DFT results

## amorphous InGaZnO$_{4}$ cooled from the melt at 270 K/ps, O atom (bonded to 3 In and 1 Zn; 3.49 Å from the defect) at an O vacancy (charge 0; the missing O was bonded to 2 In and 2 Zn; nearest metals Zn at 1.5 Å, Zn at 1.9 Å, In at 1.9 Å, In at 2.4 Å and Ga at 3.5 Å)
r²SCAN results
remark: not checked against measurements; a learned potential made the glass; with the core hole its sign may differ
initial-state contribution to the O 1s binding energy shift from the average over O atoms in the defect-free film: 0.45 eV
O 1s binding energy shift in the initial-state approximation, relative to the same atom without the defect: -0.20 eV